Calculated properties

MgZnHgO3 (P2/m) (+2% uniaxial strain along [001]) was studied in r2SCAN (remark: doubtful: two programs disagree under PBEsol), where its shortest distance from Hg to its first shell of neighbours equals 1.991 Å and its longest distance from Hg to its first shell of neighbours equals 1.994 Å. Within HSE06, MgCd2HgTe4 (Pm) is found to have a shortest distance from Hg to its first shell of neighbours of 2.840 Å and a longest distance from Hg to its first shell of neighbours of 2.849 Å. Within HSE06, ordered Hg0.25Zn0.75S (Cm) is found to have a shortest distance from Hg to its first shell of neighbours of 2.511 Å and a longest distance from Hg to its first shell of neighbours of 2.525 Å.